First-principles data

Ni2TiO4 [Fd-3m] by DFT (r2SCAN) -> hole mass (harmonic mean over directions) 1.606 m_e, largest spin moment on one atom 1.638 μB
S$_2$V [P6$_3$mc] by DFT (LDA) -> volume 15.7 Å³/atom
WMoP2As2 [Cm] by PET-OMat-S (machine-learned potential) -> shear modulus (Hill average) 101.0 GPa, Young's modulus (Hill average) 249.2 GPa, Poisson's ratio (Hill average) 0.234, longitudinal speed of sound in a polycrystal 5.844 km/s, transverse speed of sound in a polycrystal 3.443 km/s, elastic Debye temperature 451.1 K
NaPbSbZn [F$\bar{4}$3m] by DFT (LDA) -> formation energy 0.02 eV/atom
NaKSe [Cmme] by DFT-PBEsol -> hole mass (harmonic mean over directions) 0.657 m_e
CoFe$_3$Ni$_4$ [P4/mmm] by DFT (r2SCAN) -> density 8.682 g/cm³, mean distance to the nearest neighbour 2.484 Å, lattice constant a 2.490 Å, lattice constant c 14.23 Å, mean distance from the Fe site to its 12 nearest neighbours 2.505 Å
AlCa$_2$Cu$_3$Pb$_4$ [P$\bar{4}$m2] by PET-OMat-S (machine-learned potential) (remark: without LO-TO splitting) -> highest zone-center phonon 236 cm-1
Br$_4$InNa$_2$Tl [P2/m], P2/m-ordered, unlike-pair fraction 62% by DFT-PBEsol -> lattice constant a 7.734 Å, lattice constant b 4.466 Å, lattice constant c 7.734 Å, density 4.516 g/cm³, mean distance to the nearest neighbour 3.149 Å
Hf$_2$S$_{10}$SnTi$_2$ [C2/m] by rev-vdW-DF2 -> volume 21.1 Å³/atom
Ag$_2$CrFS$_2$ [P$\bar{3}$m1], two-up, two-down spin sequence by LDA+U -> calculated band gap 0.43 eV
CeIn$_2$Li$_4$Y [P4/mmm] by DFT-PBEsol -> formation energy -0.24 eV/atom
Ba2AlGeP [P21/m], on the lattice of Ba2AlSnP by hybrid DFT (HSE06) -> calculated smallest direct gap 0.851 eV